Simulation summary

Q: What does DFT-PBE give for NiPtGeSi [Pm]?
A: The mass density is 10.13 g/cc, the average nearest-neighbour interatomic distance is 2.380 Å, the cell parameter a is 5.554 Å, the b-axis lattice constant is 3.512 Å, the lattice constant c is 5.957 Å and the β angle of the conventional unit cell is 90.44 degrees.

Q: What does DFT-PBEsol give for BaMgPCl [P4/nmm]?
A: The mass density is 3.502 g/cc, the average nearest-neighbour interatomic distance is 2.659 Å, the cell parameter a is 4.986 Å, the lattice constant c is 8.701 Å and the mean bond length between the P site and its 4 nearest neighbours is 2.634 Å.